a wurtzite GaN(0001) film sandwiched between Si-terminated NiSi2(111) electrodes under short-circuit conditions (8 cation planes thick, fluorite-type NiSi2 strained to fit the film, abrupt single-domain model, planes counted from the interface that the polarization points away from) was studied in r²SCAN+rVV10 (remark: not checked against measurements), where its mean cation Bader charge q_Bader in cation plane 7 equals 1.62 e and its mean cation Bader charge q_Bader in cation plane 8 equals 1.31 e. Within r²SCAN+rVV10, WZ AlN(0001) between B-terminated ZrB2(0001) plates with no voltage across them (film thickness 8 cation planes, AlB2-type ZrB2 electrodes strained to the film, sharp interfaces, single domain, plane index increasing in the direction of P) (remark: not checked against measurements) is found to have a mean cation Bader charge q_Bader in cation plane 7 of 2.40 e and a mean cation Bader charge q_Bader in cation plane 8 of 2.36 e. Within r²SCAN+rVV10, a short-circuited IrAl(110)/HfO2(001)/IrAl(110) capacitor with a ferroelectric Pca2_1 film (8 cation layers in the film, IrAl (CsCl prototype) strained to the film's in-plane lattice, sharp-interface monodomain model, P defined with respect to cubic fluorite, layers indexed from tail to head of P) (remark: not checked against measurements) is found to have a mean cation Bader charge q_Bader in cation plane 7 of 2.65 e and a mean cation Bader charge q_Bader in cation plane 8 of 2.43 e. an orthorhombic (Pca2_1) Hf0.5Zr0.5O2(001) ferroelectric capacitor with W(110) electrodes at zero bias (8 cation planes thick, ordered alloy, bcc W strained to fit the film, abrupt single-domain model, polarization counted from cubic fluorite, with Ta in place of all the outermost cations and 1/2 O added for each outermost cation at its top interface, polarized away from the top interface, planes counted from the interface that the polarization points away from) was studied in r²SCAN+rVV10 (remark: not checked against measurements), where its mean cation Bader charge q_Bader in cation plane 7 equals 2.66 e and its mean cation Bader charge q_Bader in cation plane 8 equals 2.30 e. Within r²SCAN+rVV10, a shorted capacitor of tetragonal (P4mm) BaTiO3 (001) between Ru-ended RuAl(001) electrodes (16 cation planes thick, ending in TiO2 below and BaO above, CsCl-type RuAl strained to fit the film, abrupt single-domain model, polarized away from the top interface, planes counted from the interface that the polarization points away from) (remark: not checked against measurements; the electrode is strained by up to 5.9%) is found to have a mean cation Bader charge q_Bader in cation plane 7 of 1.56 e, a mean cation Bader charge q_Bader in cation plane 8 of 2.29 e, a mean cation Bader charge q_Bader in cation plane 9 of 1.56 e, a mean cation Bader charge q_Bader in cation plane 10 of 2.29 e, a mean cation Bader charge q_Bader in cation plane 11 of 1.56 e and a mean cation Bader charge q_Bader in cation plane 12 of 2.29 e. Within r²SCAN+rVV10, a shorted capacitor of wurtzite AlN (0001) between IrO2-ended SrIrO3(001) electrodes (8 cation planes thick, cubic perovskite SrIrO3 strained to fit the film, single domain, planes counted from the interface that the polarization points away from) (remark: not checked against measurements; an electrode reconstructed; an interface reacted) is found to have a mean cation Bader charge q_Bader in cation plane 7 of 2.40 e and a mean cation Bader charge q_Bader in cation plane 8 of 2.38 e. ferroelectric orthorhombic (Pca2_1) Hf0.5Zr0.5O2(001) sandwiched between short-circuited Si-terminated CoSi2(001) electrodes (8 cation planes thick, ordered alloy, fluorite-type CoSi2 strained to fit the film, abrupt single-domain model, polarization counted from cubic fluorite, with 1 O removed for each outermost cation at its top interface, polarized away from the top interface, planes counted from the interface that the polarization points away from) was studied in r²SCAN+rVV10 (remark: not checked against measurements; the electrode is strained by up to 5.1%), where its mean cation Bader charge q_Bader in cation plane 7 equals 2.66 e and its mean cation Bader charge q_Bader in cation plane 8 equals 2.30 e. a shorted capacitor of polar (Pca21) Hf0.5Zr0.5O2 (001) between Ti-ended TiN(111) electrodes (8 cation planes thick, ordered alloy, rock-salt TiN strained to fit the film, abrupt single-domain model, polarization counted from cubic fluorite, polarized from bottom to top, with one O vacancy between cation planes 6 and 7 from the bottom, on a site that is threefold in the bulk, one per 79 Å², neutral cell, planes counted from the interface that the polarization points away from) was studied in r²SCAN+rVV10 (remark: not checked against measurements; the film became distorted at an interface), where its mean cation Bader charge q_Bader in cation plane 7 equals 2.40 e and its mean cation Bader charge q_Bader in cation plane 8 equals 1.97 e. Within r²SCAN+rVV10, an orthorhombic (Pca2_1) Hf0.5Zr0.5O2(001) ferroelectric capacitor with Pt(110) electrodes at zero bias (8 cation planes thick, ordered alloy, fcc Pt strained to fit the film, abrupt single-domain model, polarization counted from cubic fluorite, polarized from bottom to top, with one O vacancy in the outermost layer at the top interface, one per 79 Å², neutral cell, planes counted from the interface that the polarization points away from) (remark: not checked against measurements; the electrode is strained by up to 5.7%; an electrode reconstructed) is found to have a mean cation Bader charge q_Bader in cation plane 7 of 2.66 e and a mean cation Bader charge q_Bader in cation plane 8 of 2.48 e. a shorted PbTiO3-based FeCAP (P4mm phase, (001) orientation) with Pt(001) electrodes (17 cation planes thick, ending in TiO2, at -2% biaxial strain, fcc Pt strained to fit the film, abrupt single-domain model, planes counted from the interface that the polarization points away from) was studied in r²SCAN+rVV10 (remark: not checked against measurements), where its mean cation Bader charge q_Bader in cation plane 7 equals 2.27 e, its mean cation Bader charge q_Bader in cation plane 8 equals 1.42 e, its mean cation Bader charge q_Bader in cation plane 9 equals 2.27 e, its mean cation Bader charge q_Bader in cation plane 10 equals 1.42 e, its mean cation Bader charge q_Bader in cation plane 11 equals 2.27 e and its mean cation Bader charge q_Bader in cation plane 12 equals 1.42 e. Within r²SCAN+rVV10, a shorted capacitor of tetragonal (P4mm) PbTiO3 (001) between Pd(001) electrodes (16 cation planes thick, ending in TiO2 below and PbO above, fcc Pd strained to fit the film, abrupt single-domain model, polarized away from the top interface, planes counted from the interface that the polarization points away from) (remark: not checked against measurements) is found to have a mean cation Bader charge q_Bader in cation plane 7 of 1.44 e, a mean cation Bader charge q_Bader in cation plane 8 of 2.32 e, a mean cation Bader charge q_Bader in cation plane 9 of 1.44 e, a mean cation Bader charge q_Bader in cation plane 10 of 2.32 e, a mean cation Bader charge q_Bader in cation plane 11 of 1.44 e and a mean cation Bader charge q_Bader in cation plane 12 of 2.32 e. Within r²SCAN+rVV10, a slab of hexagonal wurtzite AlN(0001) in contact on both sides with the (0001) surface of short-circuited titanium electrodes (8 cation planes thick, hcp Ti strained to fit the film, single domain, planes counted from the interface that the polarization points away from) (remark: not checked against measurements; the electrode is strained by up to 5.9%; an interface reacted) is found to have a mean cation Bader charge q_Bader in cation plane 7 of 2.20 e and a mean cation Bader charge q_Bader in cation plane 8 of -0.76 e. a shorted PbZr0.5Ti0.5O3-based FeCAP (P4mm phase, (001) orientation) with Cu(001) electrodes (17 cation planes thick, ending in PbO, ordered alloy, fcc Cu strained to fit the film, single domain, planes counted from the interface that the polarization points away from) was studied in r²SCAN+rVV10 (remark: not checked against measurements; an interface reacted), where its mean cation Bader charge q_Bader in cation plane 7 equals 1.40 e, its mean cation Bader charge q_Bader in cation plane 8 equals 2.46 e, its mean cation Bader charge q_Bader in cation plane 9 equals 1.40 e, its mean cation Bader charge q_Bader in cation plane 10 equals 2.46 e, its mean cation Bader charge q_Bader in cation plane 11 equals 1.40 e and its mean cation Bader charge q_Bader in cation plane 12 equals 2.46 e. an orthorhombic (Pca2_1) HfO2(001) ferroelectric capacitor with Nb(110) electrodes at zero bias (8 cation planes thick, bcc Nb strained to fit the film, abrupt single-domain model, polarization counted from cubic fluorite, planes counted from the interface that the polarization points away from) was studied in r²SCAN+rVV10 (remark: not checked against measurements), where its mean cation Bader charge q_Bader in cation plane 7 equals 2.65 e and its mean cation Bader charge q_Bader in cation plane 8 equals 2.21 e.